Calculated properties

aminated m-HfO2(001) bearing 3.8 μ-NH2 and 3.8 μ-OH per nm², recoil ejection of Hf(NH2) from the surface, outward kick normal to the surface on all of Hf(NH2) including shared ligands, 5 Hf-O and 1 N-Hf bonds to the surface, Hf 2.15 Å below the highest atom, A = 1.06 nm², T = 0 K
functional: HSE06 on r2SCAN geometries
remark: not checked against measurements
frozen-geometry removal energy E_rem of neutral Hf(NH2): 20.44 eV